Computed values

Compound  Symmetry  Theory  Double refraction  Refractive index n
Ruddlesden-Popper Ba3Zr2S7  No. 139  r2SCAN, of the electrons alone, at long wavelengths  0.122  2.661
ScVO4  No. 13  r2SCAN, of the electrons alone, at long wavelengths  0.192  2.462